Relaxed structures from a DFT study of Cr on Si's site at the 90° Shockley partial in Si (Fd-3m)

They can include metastable forms and reference structures, such as a clean host or a free molecule. Learned potentials proposed many of the starting structures, and made any amorphous part.

The defect in the dipole's cell (CrSi575, net moment 2 μB), relaxed in r2SCAN:
576
Lattice="18.8602 -18.9094 0.0129 21.0645 18.9094 -0.0214 0 0 15.3992" pbc="T T T"
Si 19.63 -16.15 0.013
Si 21.82 -15.348 0.017
Si 15.05 -13.019 0.009
Si 21.734 -12.99 0.012
Si 17.275 -12.215 0.013
Si 23.92 -12.159 0.012
Si 10.545 -9.878 0.014
Si 17.256 -9.847 0.011
Si 23.902 -9.816 0.009
Si 19.484 -9.057 0.01
Si 19.524 -6.696 0.011
Si 26.138 -6.689 0.002
Si 8.26 -5.885 0.008
Si 15.072 -5.902 0.005
Si 21.754 -5.902 0.009
Si 28.352 -5.925 0.024
Si 28.41 -3.577 0.04
Si 15.175 -3.534 0.005
Si 21.868 -3.544 0.01
Si 3.676 -2.757 0.016
Si 17.451 -2.76 0.007
Si 24.105 -2.75 0.002
Si 30.588 -2.729 0.04
Si 17.752 -0.41 0.016
Si 1.071 0.396 0.02
Si 19.994 0.395 0
Si 20.264 2.745 0.01
Si 26.999 2.708 -0.004
Si 33.962 2.669 -0.007
Si 7.335 2.79 0.001
Si 13.744 2.891 0.017
Si 29.311 3.399 0.023
Si 22.512 3.543 0.011
Si 36.181 3.523 -0.006
Si 15.954 3.601 0.008
Si 29.354 5.808 0.018
Si 16.015 5.936 0.008
Si 22.617 5.902 0.006
Si 31.596 6.624 -0.004
Si 18.226 6.706 0.003
Si 24.861 6.679 0.01
Si 24.892 9.046 0.003
Si 18.248 9.051 0.001
Si 13.847 9.823 0.02
Si 20.455 9.847 -0.003
Si 27.128 9.827 0.012
Si 13.825 12.157 0.045
Si 20.421 12.203 -0.009
Si 27.103 12.204 -0.001
Si 22.629 12.995 -0.009
Si 22.533 15.354 -0.013
Si 3.339 -0.398 0.076
Si 7.626 0.427 0.071
Si 13.353 0.609 0.265
Si 31.321 -0.53 0.832
Si 11.137 0.613 1.256
Si 11.723 -3.427 1.806
Si 33.477 -0.621 1.758
Si 10.576 2.864 1.76
Si 16.302 -16.152 1.928
Si 18.507 -15.35 1.937
Si 18.413 -12.993 1.934
Si 25.021 -12.958 1.922
Si 13.889 -12.263 1.935
Si 20.622 -12.2 1.934
Si 13.891 -9.869 1.928
Si 20.596 -9.844 1.932
Si 27.189 -9.815 1.906
Si 16.131 -9.067 1.938
Si 29.408 -9.092 1.924
Si 9.43 -9.046 1.94
Si 22.805 -9.042 1.934
Si 29.407 -6.77 1.93
Si 16.171 -6.69 1.941
Si 22.839 -6.691 1.934
Si 9.436 -6.64 1.928
Si 18.419 -5.91 1.938
Si 25.055 -5.907 1.927
Si 11.689 -5.827 1.868
Si 25.15 -3.555 1.932
Si 4.832 -3.533 1.944
Si 18.529 -3.546 1.942
Si 33.782 -2.923 1.929
Si 20.782 -2.753 1.934
Si 14.063 -2.704 1.909
Si 21.049 -0.401 1.93
Si 27.62 -0.424 1.919
Si 23.314 0.396 1.896
Si 37.668 0.395 1.875
Si 16.969 2.75 1.937
Si 23.612 2.745 1.933
Si 4.069 2.762 1.931
Si 32.719 3.371 1.926
Si 19.195 3.541 1.937
Si 25.898 3.501 1.938
Si 6.221 3.609 1.904
Si 12.711 3.726 1.922
Si 32.714 5.789 1.919
Si 19.298 5.896 1.929
Si 25.981 5.874 1.931
Si 12.733 6.033 1.929
Si 14.949 6.734 1.932
Si 21.521 6.696 1.93
Si 8.34 6.77 1.861
Si 28.265 9.025 1.934
Si 14.953 9.062 1.937
Si 21.555 9.055 1.925
Si 17.153 9.842 1.924
Si 23.779 9.847 1.925
Si 17.118 12.185 1.916
Si 23.754 12.212 1.92
Si 19.307 12.989 1.915
Si 25.978 13.01 1.923
Si 19.207 15.34 1.902
Si 21.391 16.145 1.906
Si 21.053 18.501 1.904
Si 31.581 -5.952 1.978
Si 31.568 -3.599 2.016
Si 27.367 -2.781 1.962
Si 7.057 -2.706 1.954
Si 14.536 -0.376 2.011
Si 4.471 0.415 1.997
Si 16.757 0.396 1.964
Si 30.367 2.652 2.026
Si 28.246 6.623 1.955
Si 6.785 -0.34 2.105
Si 29.811 0.348 2.366
Si 11.237 -0.343 3.466
Si 34.339 0.36 3.728
Si 9.464 3.682 3.694
Si 26.089 -9.07 3.839
Si 12.777 -9.033 3.845
Si 12.796 -6.633 3.824
Si 10.662 -2.65 3.754
Si 24.31 -0.403 3.845
Si 36.615 -0.414 3.797
Si 1.081 0.402 3.832
Si 26.53 0.371 3.816
Si 33.989 2.715 3.827
Si 13.685 2.779 3.829
Si 36.211 3.537 3.832
Si 9.447 6.007 3.763
Si 11.641 6.771 3.85
Si 18.239 9.032 3.845
Si 24.907 9.065 3.847
Si 20.445 9.836 3.848
Si 20.414 12.193 3.84
Si 27.145 12.254 3.843
Si 22.619 12.987 3.841
Si 22.517 15.344 3.832
Si 18.118 16.142 3.833
Si 19.634 -16.147 3.862
Si 21.822 -15.344 3.867
Si 15.064 -13.008 3.855
Si 21.728 -12.993 3.86
Si 17.287 -12.213 3.859
Si 23.921 -12.195 3.856
Si 10.548 -9.872 3.861
Si 23.889 -9.852 3.855
Si 17.264 -9.848 3.858
Si 19.489 -9.06 3.858
Si 19.526 -6.7 3.858
Si 26.096 -6.742 3.851
Si 28.311 -6.038 3.852
Si 15.059 -5.872 3.864
Si 21.751 -5.904 3.858
Si 8.323 -5.804 3.862
Si 28.337 -3.73 3.864
Si 34.836 -3.635 3.88
Si 15.136 -3.495 3.871
Si 21.859 -3.549 3.857
Si 8.31 -3.388 3.853
Si 3.652 -2.764 3.858
Si 24.085 -2.757 3.854
Si 17.432 -2.745 3.87
Si 3.319 -0.405 3.862
Si 17.73 -0.396 3.929
Si 13.437 0.422 3.905
Si 20.001 0.395 3.888
Si 20.271 2.747 3.862
Si 26.984 2.704 3.889
Si 7.289 2.892 3.856
Si 15.904 3.546 3.857
Si 22.518 3.543 3.857
Si 29.352 5.827 3.913
Si 15.994 5.897 3.854
Si 22.626 5.906 3.853
Si 31.606 6.633 3.852
Si 18.209 6.682 3.852
Si 24.87 6.69 3.851
Si 11.638 9.091 3.854
Si 13.85 9.832 3.855
Si 27.148 9.862 3.85
Si 13.834 12.163 3.869
Si 16.028 12.939 3.858
Si 30.468 -2.855 3.989
Si 29.319 3.43 3.976
Si 7.695 0.601 4.123
Si 29.897 -0.623 4.554
Si 9.902 0.605 5.123
Si 27.703 -0.612 5.572
Si 10.441 2.849 5.627
Si 11.715 -3.435 5.74
Si 33.45 -0.434 5.711
Si 37.721 0.402 5.717
Si 8.352 6.745 5.714
Si 21.113 18.51 5.749
Si 16.297 -16.152 5.786
Si 18.504 -15.355 5.791
Si 18.41 -12.997 5.789
Si 25.017 -12.946 5.796
Si 13.941 -12.205 5.782
Si 20.619 -12.208 5.788
Si 20.588 -9.852 5.787
Si 13.917 -9.829 5.77
Si 27.193 -9.831 5.759
Si 22.796 -9.06 5.781
Si 29.399 -9.069 5.79
Si 9.43 -9.046 5.787
Si 16.153 -9.047 5.782
Si 16.187 -6.68 5.78
Si 22.821 -6.714 5.785
Si 29.401 -6.747 5.796
Si 9.436 -6.645 5.784
Si 31.607 -6.01 5.817
Si 18.432 -5.905 5.784
Si 25.032 -5.944 5.778
Si 11.685 -5.832 5.763
Si 31.591 -3.689 5.846
Si 25.097 -3.608 5.783
Si 4.814 -3.548 5.777
Si 18.544 -3.547 5.785
Si 27.306 -2.898 5.772
Si 20.795 -2.751 5.787
Si 33.716 -2.801 5.769
Si 7.025 -2.708 5.769
Si 14.026 -2.697 5.821
Si 21.081 -0.402 5.804
Si 4.298 0.405 5.821
Si 23.321 0.405 5.794
Si 16.956 2.746 5.788
Si 4.067 2.771 5.782
Si 23.601 2.755 5.789
Si 19.189 3.535 5.784
Si 25.873 3.531 5.791
Si 32.861 3.515 5.785
Si 6.227 3.627 5.8
Si 12.655 3.58 5.755
Si 12.7 5.926 5.761
Si 19.295 5.895 5.779
Si 25.971 5.898 5.784
Si 32.785 5.887 5.773
Si 14.914 6.691 5.772
Si 21.521 6.688 5.778
Si 28.224 6.675 5.803
Si 14.937 9.031 5.774
Si 21.553 9.049 5.773
Si 28.256 9.058 5.783
Si 17.148 9.804 5.772
Si 23.778 9.838 5.773
Si 17.129 12.142 5.766
Si 23.747 12.203 5.766
Si 19.31 12.983 5.765
Si 25.969 12.997 5.767
Si 19.226 15.34 5.757
Si 21.409 16.146 5.763
Si 6.514 -0.374 5.882
Si 16.603 0.403 5.857
Si 30.638 2.69 5.878
Si 14.276 -0.337 5.952
Si 31.272 0.386 6.115
Si 9.809 -0.374 7.309
Si 10.41 -2.682 7.596
Si 26.793 0.341 7.588
Si 34.522 0.371 7.615
Si 9.459 3.673 7.588
Si 9.437 5.996 7.641
Si 19.629 -16.151 7.722
Si 21.819 -15.35 7.721
Si 15.069 -12.997 7.714
Si 21.732 -12.992 7.715
Si 17.29 -12.203 7.717
Si 23.918 -12.163 7.713
Si 10.55 -9.861 7.715
Si 17.264 -9.837 7.713
Si 23.898 -9.821 7.71
Si 12.787 -9.051 7.697
Si 19.49 -9.052 7.713
Si 26.106 -9.04 7.686
Si 12.819 -6.666 7.675
Si 19.527 -6.69 7.715
Si 26.132 -6.701 7.701
Si 8.26 -5.883 7.708
Si 15.077 -5.896 7.707
Si 21.756 -5.9 7.713
Si 28.345 -5.939 7.719
Si 28.395 -3.596 7.724
Si 34.828 -3.644 7.662
Si 8.185 -3.509 7.697
Si 15.178 -3.53 7.708
Si 21.868 -3.54 7.717
Si 3.677 -2.757 7.72
Si 17.456 -2.756 7.712
Si 24.105 -2.749 7.71
Si 17.762 -0.408 7.726
Si 24.474 -0.407 7.667
Si 36.727 -0.413 7.662
Si 1.066 0.395 7.746
Si 20.009 0.394 7.719
Si 20.264 2.745 7.713
Si 27.027 2.704 7.677
Si 34.013 2.706 7.713
Si 7.333 2.79 7.701
Si 13.742 2.891 7.717
Si 22.512 3.542 7.715
Si 29.332 3.453 7.73
Si 36.222 3.547 7.705
Si 15.951 3.604 7.707
Si 29.359 5.845 7.71
Si 16.013 5.94 7.703
Si 22.617 5.901 7.707
Si 31.61 6.648 7.697
Si 11.642 6.738 7.682
Si 18.225 6.705 7.704
Si 24.86 6.681 7.71
Si 18.248 9.05 7.703
Si 24.891 9.048 7.703
Si 11.641 9.061 7.688
Si 13.855 9.801 7.704
Si 20.454 9.848 7.698
Si 27.125 9.835 7.71
Si 13.844 12.125 7.716
Si 20.421 12.203 7.694
Si 27.101 12.209 7.698
Si 16.03 12.93 7.676
Si 22.629 12.996 7.694
Si 22.533 15.355 7.693
Si 18.116 16.132 7.676
Si 30.61 -2.876 7.802
Si 3.336 -0.398 7.789
Si 7.622 0.426 7.77
Si 13.351 0.609 7.965
Si 31.19 -0.635 8.244
Si 11.135 0.613 8.954
Si 33.338 -0.622 9.362
Si 11.723 -3.425 9.506
Si 10.575 2.864 9.459
Si 18.507 -15.352 9.647
Si 18.413 -12.994 9.641
Si 25.02 -12.96 9.624
Si 13.894 -12.256 9.638
Si 20.622 -12.2 9.639
Si 13.894 -9.863 9.63
Si 20.598 -9.843 9.635
Si 27.186 -9.821 9.608
Si 16.134 -9.063 9.64
Si 29.401 -9.096 9.627
Si 9.431 -9.042 9.642
Si 22.807 -9.04 9.636
Si 29.403 -6.774 9.633
Si 16.174 -6.686 9.643
Si 22.845 -6.689 9.636
Si 9.436 -6.637 9.629
Si 18.423 -5.906 9.642
Si 25.062 -5.903 9.628
Si 11.689 -5.825 9.57
Si 25.163 -3.55 9.635
Si 4.832 -3.534 9.648
Si 18.536 -3.542 9.647
Si 33.773 -2.911 9.601
Si 14.063 -2.703 9.61
Si 20.792 -2.749 9.642
Si 21.093 -0.4 9.642
Si 27.662 -0.427 9.633
Si 23.384 0.389 9.615
Si 37.654 0.39 9.643
Si 23.627 2.743 9.627
Si 4.069 2.76 9.635
Si 16.968 2.755 9.637
Si 32.734 3.389 9.63
Si 19.195 3.543 9.638
Si 25.912 3.495 9.624
Si 6.221 3.607 9.606
Si 12.709 3.726 9.621
Si 32.719 5.803 9.62
Si 19.297 5.897 9.63
Si 25.986 5.872 9.624
Si 12.732 6.034 9.629
Si 14.949 6.732 9.631
Si 21.521 6.696 9.63
Si 8.338 6.766 9.563
Si 28.264 9.036 9.631
Si 14.954 9.058 9.636
Si 21.555 9.056 9.625
Si 17.152 9.842 9.626
Si 23.779 9.847 9.626
Si 17.117 12.185 9.623
Si 23.754 12.211 9.622
Si 19.306 12.988 9.619
Si 25.978 13.009 9.625
Si 19.205 15.339 9.612
Si 21.389 16.144 9.616
Si 21.045 18.499 9.641
Si 16.302 -16.155 9.65
Si 31.614 -6.072 9.675
Si 31.627 -3.766 9.684
Si 27.384 -2.778 9.654
Si 7.057 -2.706 9.656
Si 14.535 -0.374 9.712
Si 4.474 0.414 9.703
Si 16.755 0.4 9.666
Si 30.385 2.69 9.712
Si 28.245 6.64 9.65
Si 6.788 -0.34 9.807
Si 29.886 0.37 9.842
Si 11.236 -0.343 11.164
Si 9.465 3.68 11.395
Si 26.099 -9.054 11.54
Si 12.774 -9.037 11.547
Si 12.795 -6.636 11.525
Si 10.662 -2.65 11.454
Si 36.476 -0.432 11.516
Si 34.1 0.276 11.473
Si 1.089 0.403 11.547
Si 33.935 2.66 11.546
Si 13.685 2.78 11.528
Si 36.168 3.505 11.54
Si 22.629 5.904 11.55
Si 9.447 6.005 11.464
Si 24.875 6.686 11.547
Si 18.237 9.034 11.547
Si 24.909 9.061 11.545
Si 20.444 9.836 11.55
Si 20.411 12.192 11.544
Si 27.146 12.252 11.545
Si 22.618 12.985 11.544
Si 22.515 15.341 11.538
Si 18.096 16.144 11.536
Si 19.638 -16.147 11.569
Si 21.825 -15.341 11.57
Si 15.043 -13.033 11.561
Si 21.732 -12.989 11.563
Si 17.27 -12.226 11.563
Si 23.926 -12.188 11.558
Si 10.546 -9.877 11.563
Si 17.258 -9.858 11.56
Si 23.898 -9.841 11.557
Si 19.486 -9.063 11.56
Si 19.531 -6.701 11.56
Si 26.117 -6.719 11.553
Si 28.331 -5.996 11.558
Si 15.057 -5.873 11.565
Si 21.759 -5.899 11.561
Si 8.323 -5.805 11.563
Si 28.374 -3.671 11.57
Si 34.808 -3.617 11.573
Si 15.135 -3.495 11.571
Si 21.878 -3.543 11.562
Si 8.311 -3.389 11.554
Si 30.574 -2.938 11.605
Si 3.651 -2.767 11.562
Si 17.43 -2.744 11.57
Si 24.113 -2.746 11.562
Si 3.324 -0.407 11.569
Si 17.734 -0.395 11.626
Si 24.414 -0.399 11.574
Si 13.434 0.423 11.603
Si 20.009 0.394 11.582
Si 26.679 0.367 11.596
Si 20.276 2.747 11.559
Si 26.997 2.717 11.58
Si 7.291 2.891 11.556
Si 22.526 3.541 11.552
Si 15.902 3.551 11.559
Si 29.348 5.829 11.597
Si 15.992 5.902 11.558
Si 31.599 6.626 11.554
Si 18.208 6.684 11.553
Si 11.64 6.769 11.551
Si 11.637 9.088 11.556
Si 13.857 9.805 11.57
Si 27.15 9.859 11.553
Si 13.843 12.126 11.594
Si 16.016 12.951 11.556
Si 29.306 3.439 11.676
Si 7.702 0.601 11.823
Si 30.44 -0.619 11.89
Si 9.906 0.605 12.824
Si 10.443 2.849 13.328
Si 11.713 -3.437 13.439
Si 27.941 -0.506 13.406
Si 37.669 0.386 13.395
Si 8.352 6.745 13.413
Si 21.082 18.506 13.438
Si 16.28 -16.164 13.483
Si 18.491 -15.36 13.49
Si 18.406 -13.001 13.488
Si 25.018 -12.946 13.496
Si 13.896 -12.252 13.482
Si 20.617 -12.205 13.488
Si 13.896 -9.863 13.469
Si 20.594 -9.847 13.486
Si 27.191 -9.832 13.459
Si 9.428 -9.052 13.488
Si 16.136 -9.067 13.481
Si 29.394 -9.071 13.49
Si 22.805 -9.046 13.481
Si 16.178 -6.694 13.478
Si 22.843 -6.694 13.484
Si 29.392 -6.75 13.5
Si 9.435 -6.649 13.484
Si 31.594 -6.025 13.529
Si 18.426 -5.913 13.482
Si 25.06 -5.907 13.478
Si 11.683 -5.835 13.463
Si 4.816 -3.551 13.477
Si 18.541 -3.552 13.481
Si 25.163 -3.56 13.482
Si 20.795 -2.753 13.483
Si 27.385 -2.798 13.492
Si 33.69 -2.784 13.472
Si 7.026 -2.709 13.469
Si 14.023 -2.698 13.519
Si 33.005 -0.495 13.466
Si 21.086 -0.403 13.494
Si 4.312 0.407 13.519
Si 16.597 0.404 13.549
Si 23.33 0.402 13.482
Si 30.493 2.479 13.54
Si 16.957 2.747 13.486
Si 4.073 2.771 13.481
Si 23.605 2.754 13.486
Si 32.734 3.402 13.484
Si 19.191 3.536 13.48
Si 25.874 3.53 13.488
Si 6.23 3.628 13.5
Si 12.657 3.58 13.455
Si 32.732 5.806 13.473
Si 12.701 5.926 13.461
Si 19.296 5.895 13.477
Si 25.971 5.895 13.483
Si 14.914 6.691 13.483
Si 21.523 6.687 13.475
Si 28.228 6.658 13.505
Si 14.936 9.031 13.494
Si 21.555 9.048 13.472
Si 28.257 9.046 13.485
Si 17.144 9.81 13.472
Si 23.78 9.834 13.472
Si 17.12 12.151 13.465
Si 23.749 12.199 13.465
Si 19.303 12.984 13.466
Si 25.971 12.994 13.468
Si 19.209 15.34 13.458
Si 21.396 16.145 13.461
Si 31.591 -3.708 13.553
Si 6.522 -0.375 13.582
Si 14.272 -0.337 13.648
Cr 30.423 0.019 14.091
Si 9.812 -0.375 15.011
Si 34.388 0.325 15.232
Si 10.41 -2.683 15.296
Si 36.643 -0.417 15.319
Si 26.739 0.353 15.31
Si 9.461 3.674 15.287
Si 9.439 5.997 15.341
Si 12.78 -9.063 15.395
Si 26.109 -9.032 15.384
Si 12.815 -6.674 15.373
Si 34.805 -3.64 15.363
Si 8.186 -3.511 15.396
Si 24.436 -0.407 15.374
Si 11.643 6.738 15.381
Si 11.642 9.061 15.387
Si 16.019 12.936 15.377
Si 18.095 16.136 15.374
